Calculated properties

Calculations on Fe2OCl4·4H2O [P-42m] with r2SCAN+U+rVV10 yield a net spin moment of 0.00 μ_B/atom.

With r²SCAN, we obtain for the strontium actinium iron oxide Sr2Ac2Fe4O11 [P4/mmm] a crystal density of 7.00 g cm⁻³, an energy above the lowest-energy combination of other phases of 54 meV atom⁻¹ and an E_coh per atom of 5.73 eV/atom.